Simulation summary

monoclinic InN$_{2}$H$_{6}$F$_{3}$ [C2/m] by r²SCAN+rVV10 => number of 1s electrons per hydrogen atom in filled states 0.4, occupied H 1s band center relative to the valence band maximum -5.34 eV, number of 2p electrons per fluorine atom in filled states 5.7, occupied F 2p band center relative to the valence band maximum -1.77 eV
tetragonal ZrHf$_{2}$Si$_{2}$ [P4/mbm] by r2SCAN => number of 5d electrons per hafnium atom in filled states 3.2, Hf 5d-band center vs. E$_{F}$ (occupied states) -2.10 eV, number of 4d electrons per zirconium atom in filled states 3.1, Zr 4d-band center vs. E$_{F}$ (occupied states) -1.54 eV, number of 3p electrons per silicon atom in filled states 3.0, Si 3p-band center vs. E$_{F}$ (occupied states) -3.19 eV
cubic GaFeMnTi [F$\bar{4}$3m] by r2SCAN => number of 4s electrons per gallium atom in filled states 1.2, Ga 4s-band center vs. E$_{F}$ (occupied states) -7.44 eV, number of 4p electrons per gallium atom in filled states 2.9, Ga 4p-band center vs. E$_{F}$ (occupied states) -3.22 eV
monoclinic FeDyGe$_{2}$O$_{7}$ [C2/m] by r²SCAN+U => number of 4p electrons per germanium atom in filled states 0.9, occupied Ge 4p band center relative to the valence band maximum -4.13 eV, number of 2p electrons per oxygen atom in filled states 5.0, occupied O 2p band center relative to the valence band maximum -2.45 eV
BaRuRhP2 [I-4m2] by r2SCAN => number of 5p electrons per barium atom in filled states 6.0, Ba 5p-band center vs. E$_{F}$ (occupied states) -14.32 eV, number of 4d electrons per ruthenium atom in filled states 7.5, Ru 4d-band center vs. E$_{F}$ (occupied states) -3.31 eV, number of 4d electrons per rhodium atom in filled states 8.3, Rh 4d-band center vs. E$_{F}$ (occupied states) -3.82 eV
Y2Pt3AgGe4 [P-4m2] by r2SCAN => number of 4d electrons per yttrium atom in filled states 2.1, Y 4d-band center vs. E$_{F}$ (occupied states) -2.61 eV, number of 5d electrons per platinum atom in filled states 9.0, Pt 5d-band center vs. E$_{F}$ (occupied states) -4.12 eV, number of 4d electrons per silver atom in filled states 9.7, Ag 4d-band center vs. E$_{F}$ (occupied states) -5.55 eV
type-II clathrate Na$_{3}$Si$_{17}$ by r2SCAN => number of 3p electrons per silicon atom in filled states 2.9, Si 3p-band center vs. E$_{F}$ (occupied states) -4.45 eV
hexagonal AlPt$_{2}$Mg$_{4}$Ge [P$\bar{6}$m2] by r2SCAN => number of 5d electrons per platinum atom in filled states 9.2, Pt 5d-band center vs. E$_{F}$ (occupied states) -4.16 eV, number of 3p electrons per aluminum atom in filled states 3.0, Al 3p-band center vs. E$_{F}$ (occupied states) -3.15 eV, number of 4s electrons per germanium atom in filled states 1.6, Ge 4s-band center vs. E$_{F}$ (occupied states) -9.28 eV
hexagonal Zn$_{4}$AgY [P6/mmm] by r2SCAN => number of 4d electrons per yttrium atom in filled states 2.8, Y 4d-band center vs. E$_{F}$ (occupied states) -1.95 eV, number of 4d electrons per silver atom in filled states 9.8, Ag 4d-band center vs. E$_{F}$ (occupied states) -5.22 eV, number of 3d electrons per zinc atom in filled states 10, Zn 3d-band center vs. E$_{F}$ (occupied states) -7.56 eV
Li2NiCr(PO4)2 [P21/m] by r²SCAN+U => number of 3d electrons per nickel atom in filled states 8.2, occupied Ni 3d band center relative to the valence band maximum -5.16 eV, number of 3d electrons per chromium atom in filled states 4.4, occupied Cr 3d band center relative to the valence band maximum -2.01 eV, number of 3p electrons per phosphorus atom in filled states 1.1, occupied P 3p band center relative to the valence band maximum -8.36 eV
monoclinic Co$_{2}$BaSi$_{2}$O$_{7}$ [C2/c] by r²SCAN+U => number of 2p electrons per oxygen atom in filled states 5.2, occupied O 2p band center relative to the valence band maximum -3.47 eV
rhombohedral ZrSc$_{2}$YN$_{4}$ [R3m] by r2SCAN => number of 4d electrons per yttrium atom in filled states 1.6, Y 4d-band center vs. E$_{F}$ (occupied states) -3.82 eV, number of 3d electrons per scandium atom in filled states 1.4, Sc 3d-band center vs. E$_{F}$ (occupied states) -3.69 eV, number of 4d electrons per zirconium atom in filled states 2.3, Zr 4d-band center vs. E$_{F}$ (occupied states) -4.38 eV
Nb2Te3 [C2/m] by r²SCAN+rVV10 => number of 4d electrons per niobium atom in filled states 4.4, Nb 4d-band center vs. E$_{F}$ (occupied states) -2.36 eV, number of 5s electrons per tellurium atom in filled states 1.7, Te 5s-band center vs. E$_{F}$ (occupied states) -11.70 eV, number of 5p electrons per tellurium atom in filled states 4.2, Te 5p-band center vs. E$_{F}$ (occupied states) -3.45 eV
monoclinic SnCuLiO$_{4}$ [C2/m] by r2SCAN => number of 3d electrons per copper atom in filled states 9.0, occupied Cu 3d band center relative to the valence band maximum -3.31 eV, number of 5s electrons per tin atom in filled states 0.6, occupied Sn 5s band center relative to the valence band maximum -6.47 eV, number of 5p electrons per tin atom in filled states 0.9, occupied Sn 5p band center relative to the valence band maximum -4.07 eV
barite (BaSO$_{4}$) by r2SCAN => number of 5p electrons per barium atom in filled states 6.0, occupied Ba 5p band center relative to the valence band maximum -9.97 eV, number of 3p electrons per sulfur atom in filled states 1.2, occupied S 3p band center relative to the valence band maximum -5.71 eV, number of 2p electrons per oxygen atom in filled states 5.0, occupied O 2p band center relative to the valence band maximum -2.50 eV
orthorhombic Ga$_{2}$MnCu$_{3}$Se$_{6}$ [Fdd2] by r2SCAN => number of 3d electrons per copper atom in filled states 9.7, Cu 3d-band center vs. E$_{F}$ (occupied states) -1.93 eV, number of 3d electrons per manganese atom in filled states 5.3, Mn 3d-band center vs. E$_{F}$ (occupied states) -3.09 eV, number of 4s electrons per gallium atom in filled states 1.1, Ga 4s-band center vs. E$_{F}$ (occupied states) -7.66 eV
cubic TiTlLi$_{3}$Se$_{4}$ [P$\bar{4}$3m] by r²SCAN+rVV10 => number of 6s electrons per thallium atom in filled states 1.9, occupied Tl 6s band center relative to the valence band maximum -3.73 eV, number of 6p electrons per thallium atom in filled states 0.9, number of 3d electrons per titanium atom in filled states 2.8, occupied Ti 3d band center relative to the valence band maximum -1.49 eV, number of 4p electrons per selenium atom in filled states 4.9
rhombohedral InI$_{3}$O$_{9}$ [R$\bar{3}$] by r²SCAN+rVV10 => number of 5s electrons per indium atom in filled states 0.5, occupied In 5s band center relative to the valence band maximum -5.44 eV, number of 5p electrons per indium atom in filled states 0.8, occupied In 5p band center relative to the valence band maximum -3.80 eV, number of 5p electrons per iodine atom in filled states 2.2, occupied I 5p band center relative to the valence band maximum -4.81 eV
monoclinic GaZn$_{2}$Ag$_{8}$ [C2/m] by r2SCAN => number of 4d electrons per silver atom in filled states 9.8, Ag 4d-band center vs. E$_{F}$ (occupied states) -5.07 eV, number of 3d electrons per zinc atom in filled states 10, Zn 3d-band center vs. E$_{F}$ (occupied states) -7.73 eV, number of 4s electrons per gallium atom in filled states 1.5, Ga 4s-band center vs. E$_{F}$ (occupied states) -6.28 eV
monoclinic TlKRb$_{2}$I$_{4}$ [P2/m] by r²SCAN+rVV10 => number of 6p electrons per thallium atom in filled states 0.9, number of 5p electrons per iodine atom in filled states 5.6, occupied I 5p band center relative to the valence band maximum -0.99 eV
orthorhombic PdBiAgS$_{3}$ [P2$_{1}$2$_{1}$2$_{1}$] by r2SCAN => number of 4d electrons per silver atom in filled states 9.8, occupied Ag 4d band center relative to the valence band maximum -3.39 eV, number of 6s electrons per bismuth atom in filled states 1.9, occupied Bi 6s band center relative to the valence band maximum -10.49 eV, number of 6p electrons per bismuth atom in filled states 2.3, number of 4d electrons per palladium atom in filled states 8.9
hexagonal Na$_{3}$La$_{9}$O$_{27}$B$_{8}$ [P$\bar{6}$2m] by r2SCAN => number of 2p electrons per oxygen atom in filled states 4.8, occupied O 2p band center relative to the valence band maximum -2.36 eV
monoclinic Bi$_{2}$In$_{4}$Ba$_{3}$ [C2/m] by r²SCAN+rVV10 => number of 5p electrons per barium atom in filled states 6.0, Ba 5p-band center vs. E$_{F}$ (occupied states) -14.13 eV, number of 5s electrons per indium atom in filled states 1.3, In 5s-band center vs. E$_{F}$ (occupied states) -5.55 eV, number of 5p electrons per indium atom in filled states 2.3, number of 6s electrons per bismuth atom in filled states 1.8
orthorhombic InAu$_{2}$La$_{6}$ [Immm] by r2SCAN => number of 5d electrons per lanthanum atom in filled states 2.2, La 5d-band center vs. E$_{F}$ (occupied states) -1.39 eV, number of 4f electrons per lanthanum atom in filled states 0.1, La 4f-band center vs. E$_{F}$ (occupied states) -1.31 eV, number of 5d electrons per gold atom in filled states 9.5, Au 5d-band center vs. E$_{F}$ (occupied states) -5.13 eV
MgThUO6 [P-31c] by r2SCAN => number of 6d electrons per thorium atom in filled states 1.3, occupied Th 6d band center relative to the valence band maximum -2.88 eV, number of 5f electrons per thorium atom in filled states 0.6, occupied Th 5f band center relative to the valence band maximum -1.78 eV, number of 6d electrons per uranium atom in filled states 1.7, occupied U 6d band center relative to the valence band maximum -3.40 eV
monazite-type CaSO$_{4}$ [P2$_{1}$/c] by r2SCAN => number of 3p electrons per sulfur atom in filled states 1.2, occupied S 3p band center relative to the valence band maximum -6.13 eV, number of 2p electrons per oxygen atom in filled states 5.0, occupied O 2p band center relative to the valence band maximum -2.82 eV
cubic NbGaBa$_{2}$O$_{6}$ [Fm$\bar{3}$m] by r2SCAN => number of 4d electrons per niobium atom in filled states 2.7, occupied Nb 4d band center relative to the valence band maximum -3.27 eV, number of 2p electrons per oxygen atom in filled states 5.1, occupied O 2p band center relative to the valence band maximum -1.85 eV
orthorhombic Cu$_{5}$Pt$_{5}$Y$_{2}$ [Pmmm] by r2SCAN => number of 4d electrons per yttrium atom in filled states 2.0, Y 4d-band center vs. E$_{F}$ (occupied states) -3.17 eV, number of 5d electrons per platinum atom in filled states 9.1, Pt 5d-band center vs. E$_{F}$ (occupied states) -3.20 eV, number of 3d electrons per copper atom in filled states 9.7, Cu 3d-band center vs. E$_{F}$ (occupied states) -2.77 eV
tetragonal Al$_{2}$Pd$_{2}$La [I4/mmm] by r2SCAN => number of 3p electrons per aluminum atom in filled states 2.1, Al 3p-band center vs. E$_{F}$ (occupied states) -2.52 eV
alpha-CaSiO$_{3}$ [C2/c] by r2SCAN => number of 3p electrons per silicon atom in filled states 0.9, occupied Si 3p band center relative to the valence band maximum -3.92 eV, number of 2p electrons per oxygen atom in filled states 5.2, occupied O 2p band center relative to the valence band maximum -2.19 eV
rhombohedral CH$_{3}$O$_{3}$PPb [R$\bar{3}$] by r²SCAN+rVV10 => number of 6s electrons per lead atom in filled states 1.9, occupied Pb 6s band center relative to the valence band maximum -4.72 eV, number of 6p electrons per lead atom in filled states 0.9, occupied Pb 6p band center relative to the valence band maximum -3.08 eV, number of 1s electrons per hydrogen atom in filled states 0.6, occupied H 1s band center relative to the valence band maximum -4.58 eV
monoclinic Tl$_{2}$Sb$_{2}$OF$_{10}$ [P2/c] by r2SCAN => number of 5p electrons per antimony atom in filled states 0.9, occupied Sb 5p band center relative to the valence band maximum -4.69 eV, number of 2p electrons per oxygen atom in filled states 5.0, occupied O 2p band center relative to the valence band maximum -1.68 eV, number of 2p electrons per fluorine atom in filled states 5.6, occupied F 2p band center relative to the valence band maximum -2.72 eV